baddeleyite-type HfO2, pair made of interstitial hydrogen and a substitutional scandium impurity at the hafnium site (H_i–Sc_Hf), charge 0, C1 symmetry, atom: the defect's H, with 1 O and 1 Sc as neighbours by r²SCAN → ∠O–H–Sc 74 degrees, H···O distance to the nearest acceptor that the O–H bond points toward 1.81 Å, O···O distance to the nearest acceptor that the O–H bond points toward 2.6 Å, ∠O–H···O (nearest acceptor faced by O–H) 135 degrees